DFT results

At the r²SCAN level, Mo2CoAl3 (space group P63/mmc, hexagonal) shows a D_calc of 6.72 g/cm3, a formation energy with respect to competing phases of 85 meV atom⁻¹, a cohesive energy of the solid of 4.77 eV/atom and an electronic density of states at the Fermi level N(E_F) of 0.62 per eV per atom.
According to r2SCAN+rVV10, LiCdAlTe3 (space group C2221, orthorhombic) has an average volume per atom of 31 Å³/atom.
At the r²SCAN level, Y7As3Se6 (space group C2/m, monoclinic) shows a shear elastic modulus of 32 GPa and a modulus of elasticity of 82 GPa.
According to r²SCAN, L12 MnNi3 has a v_F (rms) of 5.79 10⁵ m/s, a Drude plasma frequency for E ∥ a of 5.90 eV, a ħω_p,b of 5.90 eV and a plasma frequency for light polarized along c of 5.90 eV.